At the GGA-PBEsol level, rutile (O2Ti) shows a static dielectric constant of 444. Experimentally, it has a static permittivity of 114 (rutile, pigment).
At the GGA-PBEsol level, zinc-blende GaN ((001) biaxial strain, ε = +0.8%) shows a static dielectric constant of 11. When unstrained GaN (zincblende, F-43m) is measured, the static permittivity is 9.3.